Simulation summary

| compound | space group | system | theory | remark | average residual resistivity per at.% over crystal directions, dilute limit [μΩ cm per at.%] |
|---|---|---|---|---|---|
| Al3Ni | Pnma | vacancy–C defect pair (V_Ni–C_i) | RPBE + defect scattering theory | not checked against measurements; a host atom left its site as it relaxed; another form has nearly the same energy | 44.4 |
| CuAl | C2/m | rearranged defect that began as H on Al's site, begun on the 4i Al site whose nearest neighbor is Cu at 2.50 Å, cell with β = 125° | PBEsol + defect scattering theory | not checked against measurements; a host atom left its site as it relaxed | 6.65 |
| Al3Y | P63/mmc | interstitial N next to a vacancy of Y, in a hole beside the vacant site | PBEsol + defect scattering theory | not checked against measurements | 66.2 |
| Cu2Al3 | P-3m1 | N at a vacancy of Cu near Cu on Al's site, replacing one 1a Al atom | RPBE + defect scattering theory | not checked against measurements; may depend on the cell's size | 29.6 |